First-principles data

crystal; symmetry; system; theory; remark; result
gaseous ReS2⁺; -; triplet, cation of: rhenium disulfide; B2GP-PLYP-D3(BJ)//ωB97X-D3(BJ); "the singlet is spin-contaminated, so the true gap may differ much; a ground state's spin is unsure; spin-contaminated"; electronic energy of the singlet relative to the triplet -0.10 eV
m-ZrO2(-111) fluorinated to 18.0 F per nm²; -; reaction Zr* + 4 F* + 2 HNMe2(g) → Zr vacancy + ZrF2(NMe2)2(g) + 2 HF(g) at a top Zr atom (originally bonded to already come out onto the surface, 6.4 Å from its site, and has 6 F), rebuilt surface geometry, in-plane cell area 1.33 nm²; RPBE//r²SCAN+rVV10; "r2SCAN+rVV10 missed its lab check on which materials etch; the surface has many rebuilt forms, and lower ones may exist; the surface is metastable, as it has a lower form"; overall reaction energy per atom removed 3.38 eV
the reaction SiF3CH3* → CH3* + SiF3* on Ni-terminated δ-Ni2Si(100) (axes b < a < c); -; -; harmonic transition-state theory on RPBE//rev-vdW-DF2; the reactant is unbound in this method, so this means little; "log10 of the forward rate constant in s⁻¹ (200 °C) 0.9; log10 of the forward rate constant in s⁻¹ (300 °C) 2.7; log10 of the forward rate constant in s⁻¹ (400 °C) 4.0"
cubic BAs; F-43m; Y on B's site; DD-RSH-CAM; this charge state isn't settled; "distance from the Y atom to its nearest neighbour, As (charge +2) 2.49 Å; displacement of the Y atom from the lattice site (charge +2) 0.94 Å; distance from the Y atom to its nearest neighbour, As (charge +1) 2.52 Å; displacement of the Y atom from the lattice site (charge +1) 0.91 Å; distance from the Y atom to its nearest neighbour, As (charge 0) 2.45 Å; displacement of the Y atom from the lattice site (charge 0) 1.07 Å"